Simulation summary

We ran PBEsol on ordered Mg₀.₃₇₅Zn₀.₆₂₅O (Pm) (uniaxial strain ε = -1% along [001]) and found that its hole mass (harmonic mean over directions) is 0.814 m_e, its energy relative to the unstrained cell is 0.430 meV/atom and its uniaxial stress, positive in tension is -1.103 GPa.